Calculations on monoclinic GeSi₂N₄ (space group Pm) (ε_biax = +2% in the (001) plane, all other strains zero) with GFN1-xTB (tight binding) yield a calculated minimum direct band gap of 3.727 eV.